At the rev-vdW-DF2//r2SCAN+rVV10 level, the removal of one surface atom as H2O(g) on (111)-oriented bixbyite-phase In2O3 with HF adsorbed on its previously bare surface at an areal density of 1.7 nm⁻² (in-plane supercell area: 1.78 nm2) (remark: not checked against measurements; an upper bound) shows an energy cost of removal at the easiest site found, with any ligands abstracted from the surface of 2.37 eV.
According to rev-vdW-DF2, decomposition of adsorbed C2H5 to adsorbed CH3 and adsorbed CH2 on the Cu(111) surface has a length of the breaking C-C bond at the TS of 2.34 angstrom, an imaginary frequency of the transition state (magnitude, rigid slab) of 249 cm⁻¹, a transition-state net Bader charge of the adsorbate of -0.45 e and a ZPE correction to the forward barrier of -0.11 eV.
At the RPBE on rescaled r2SCAN geometries level, F in an interstitial position in trimolybdenum silicide (Pm-3n) (1 bar F2 atmosphere, in the absence of compound formation) (remark: not checked against measurements) shows a log₁₀ solubility of F (F/host atomic ratio) at 100 °C of -36.7, a log₁₀ solubility of F (F/host atomic ratio) at 400 °C of -22.0 and a log₁₀ solubility of F (F/host atomic ratio) at 800 °C of -15.2.
At the ωB97M-V//ωB97X-D3(BJ) level, the gas-phase dissociation SiMe3(iPr)⁺ → SiMe2(iPr)⁺ + CH3 (remark: not checked against measurements) shows a fragmentation energy at 0 K of 1.52 eV.